Calculated properties

M06-2X predicts that GeLi$_2$S$_3$ (space group Cc) has a calculated band gap of 6.32 eV. TM gives FeMn$_2$Sn (space group F$\bar{4}$3m) a calculated band gap of 0.00 eV. HSE06+D3(BJ) gives ZrAuF6 (space group P-1) a calculated band gap of 0.00 eV. PBEsol gives Co$_5$Mo (space group Cmmm) a calculated band gap of 0.00 eV. HSE06 predicts that Ge2STe (space group R3m) (at 4 GPa) has a calculated band gap of 0.58 eV. PBEsol+SOC predicts that FrCdCl3 (space group Pm-3m) (+1.5% shear strain between [110] and [001]) has a calculated band gap of 1.58 eV. HSE06 predicts that CuPtSb (space group F-43m) has a calculated band gap of 0.00 eV. HSE06 predicts that SSnTe (space group C2/m) (+1.6% biaxial strain in the (100) plane, other dimensions held) has a calculated band gap of 0.00 eV.